Calculated properties

Formula; Space group; System; Method; Remark; E_f [eV atom⁻¹]
HfTi2Al2; P4/mbm; -; r2SCAN+SOC; doubtful: it includes the strain energy of another functional's geometry; -0.35
K2PdTe2; Cmc21; -; MACE-MPA-0 (machine-learned potential); -; -0.81
HfCoGe; P-62m; -; SevenNet-l3i5 (machine-learned potential); -; -0.66
Pt5Zn4Ga; P4/mmm; -; PET-OMat-S (machine-learned potential); -; -0.56
ScNiP; Pnma; -; r2SCAN; -; -1.28
TaMoN2; P-6m2; -; PBEsol; -; -0.86
MoPt2Si3; Pmc21; -; MACE-MPA-0 (machine-learned potential); -; -0.60
ZrW2O8; C2/c; -; MS0; doubtful: it includes the strain energy of another functional's geometry; -2.54
Fe2Pd8Au; C2/m; -; MACE-MPA-0 (machine-learned potential); -; -0.09
YRhGa; Pnma; -; SG4; doubtful: it includes the strain energy of another functional's geometry; -0.88
SrEuMg2Bi4; Cmcm; -; r2SCAN; -; -0.72
Hf4Zr4Mo3WIr4; P-43m; -; LDA; -; -0.53
TiPt3S3Te5; Cm; -; r2SCAN+D3(BJ); -; -0.57
Na2PdCl6; R-3; ultrathin sheet, 1 layer; LDA; doubtful: it includes the strain energy of another functional's geometry; -1.24
CdHgZn2Te4; P-4m2; -; r2SCAN+D3(BJ)-ATM; -; -0.44
In3GaAs4; Amm2; -; r2SCAN; -; -0.32